First-principles data

## NbMoAuAl5 [Pmm2]
BEEF-vdW results
volume: 15.9 Å³ per atom

## Au4Ag [I4/m]
DFT-PBEsol results
volume: 16.9 Å³ per atom

## C10H8N2O2Te [P-1]
r2SCAN+D3(BJ) results
remark: doubtful: it relaxed to a cell whose proportions differ from the given one's by over 8%
computed smallest direct gap: 2.260 eV

## C6H14Cl4CoAs2 [P21/c]
r2SCAN+rVV10 results
largest spin moment on one atom: 2.531 μB